First-principles data

Formula & Space group & Case & Functional & Result & expt. \\
\hline
AuSn4 (010)/SiC2N4 (100) & - & - & r2SCAN+rVV10 & shortest nearest-neighbour distance across the interface 2.13 Å & - \\
I-42d MgGeAs2(001) on C2/c Ba2ZnO3(001), fit 2 & - & - & r2SCAN+rVV10 with HSE06 band edges & valence band offset of MgGeAs2 with respect to Ba2ZnO3 2.20 eV; conduction band offset of MgGeAs2 with respect to Ba2ZnO3 -0.751 eV & - \\
BaCu2Ge & Pmmn & (012) surface & r²SCAN & surface energy 0.87 J/m² & - \\
Cr3C2 (001)/BaSrTi2O6 (110) [perovskite (100)] & - & - & r2SCAN+rVV10 & shortest nearest-neighbour distance across the interface 1.97 Å; interfacial dipole shift 0.417 eV & - \\
WS2 (0001)/SrBi2Ta2O9 (110) & - & - & r2SCAN+rVV10 & shortest nearest-neighbour distance across the interface 2.80 Å; interfacial dipole shift -0.153 eV & - \\
SnHf2C MAX phase & P6_3/mmc, hexagonal & - & r2SCAN+rVV10 & density 11.80 g/cm3; energy above the convex hull of competing phases -23 meV atom⁻¹; cohesive energy of the solid 7.01 eV/atom; DOS(EF) 0.37 per eV per atom & density 11.8 g/cm³ \\
MgTe2 (110)/zinc-blende BN (110), fit 2 & - & - & r2SCAN+rVV10 & work of interfacial separation 0.354 J/m²; shortest nearest-neighbour distance across the interface 2.34 Å; interfacial dipole shift -0.245 eV & - \\
Mg-terminated KMgF3 (001) (cubic perovskite type)–Pb (111) interface & - & - & r2SCAN+rVV10 & interfacial separation 3.23 Å & - \\
Cmc21 Rb2S3(010) on I-4 Cu2ZnSnS4(001) & - & - & r2SCAN+rVV10 & shortest nearest-neighbour distance across the interface 2.24 Å & - \\
KLaS2 (10-14)/In4Te3 (010) heterojunction & - & - & r2SCAN+rVV10 with HSE06 band edges & valence band offset of KLaS2 with respect to In4Te3 -2.07 eV; conduction band offset of KLaS2 with respect to In4Te3 0.908 eV & - \\
CaSe (100)/MgS (100) heterojunction & - & - & r2SCAN+rVV10 with HSE06 band edges & valence band offset of CaSe with respect to MgS 1.03 eV; conduction band offset of CaSe with respect to MgS 0.0378 eV & - \\
Bi2Ti4O11 (20-1)/CaF2 (111) heterojunction, fit 2 & - & - & r2SCAN+rVV10 with HSE06 band edges & valence band offset of Bi2Ti4O11 with respect to CaF2 3.02 eV; conduction band offset of Bi2Ti4O11 with respect to CaF2 -2.92 eV & - \\